* gas-phase ion-pair formation e⁻ + InMe(tBu) → In(tBu)⁺ + CH3⁻ + e⁻: B2GP-PLYP-D3(BJ)//ωB97X-D3(BJ) (remark: not checked against measurements) 0 K thermochemical threshold energy 7.47 eV
* reaction NiHBr(g) + e⁻ → NiBr⁺(g) + H⁻(g) + e⁻: ωB97M-V//ωB97X-D3(BJ) (remark: not checked against measurements; a ground state's spin is unsure) 0 K thermochemical threshold energy 10.51 eV
* gas-phase dissociative ionization e⁻ + Zr(NH2)2(NMe2) → Zr(NH2)(NMe2) + NH2⁺ + 2 e⁻: r2SCAN-D4//ωB97X-D3(BJ) (remark: not checked against measurements; a ground state's spin is unsure) 0 K thermochemical threshold energy 15.47 eV
* gas-phase ion-pair formation e⁻ + Ni(dmap)2 → Ni(dmap)⁻ + dmap⁺ (rearranged) + e⁻, dmap: 1-dimethylamino-2-propoxo: B2GP-PLYP-D3(BJ)//ωB97X-D3(BJ) (remark: not checked against measurements; a ground state's spin is unsure; an electronic state is unsure) 0 K thermochemical threshold energy 9.50 eV
* gas-phase dissociative ionization e⁻ + Rh(hfac)(CO) → Rh(CO) + hfac⁺ (rearranged) + 2 e⁻, hfac: hexafluoroacetylacetonato: ωB97M-V//ωB97X-D3(BJ) (remark: not checked against measurements) 0 K thermochemical threshold energy 13.57 eV
* gas-phase dissociative electron attachment e⁻ + Si(nPr)(OMe) → Si(OMe)⁻ + nPr: PBE0-D3(BJ)//ωB97X-D3(BJ) (remark: not checked against measurements) 0 K thermochemical threshold energy 2.29 eV
* reaction Ni(CO)(PH3)(g) + e⁻ → Ni(CO)⁺(g) + PH3(g) + 2e⁻: CCSD(T)//ωB97X-D3(BJ) (remark: not checked against measurements; some of this molecule's thresholds have a large triples correction) 0 K thermochemical threshold energy 9.35 eV
* the gas-phase ion-pair formation e⁻ + SiMe3Et → SiMe3⁺ + C2H5⁻ + e⁻: ωB97M-V//ωB97X-D3(BJ) (remark: not checked against measurements) 0 K thermochemical threshold energy 10.12 eV
* the gas-phase dissociative electron attachment e⁻ + TeHMe → TeH + CH3⁻: CCSD(T)//ωB97X-D3(BJ) (remark: not checked against measurements) 0 K thermochemical threshold energy 2.12 eV
* reaction TiF3(OH)(g) + e⁻ → TiF2(OH)⁺(g) + F⁻(g) + e⁻: ωB97M-V//ωB97X-D3(BJ) (remark: not checked against measurements) 0 K thermochemical threshold energy 10.97 eV
* gas-phase dissociative electron attachment e⁻ + SiH3(OPh) → SiH2(OPh)⁻ + H: PBE0-D3(BJ)//ωB97X-D3(BJ) (remark: not checked against measurements) 0 K thermochemical threshold energy 2.09 eV
* reaction MgF(OH)(g) + e⁻ → Mg(OH)⁺(g) + F⁻(g) + e⁻: r2SCAN-D4//ωB97X-D3(BJ) (remark: not checked against measurements) 0 K thermochemical threshold energy 10.10 eV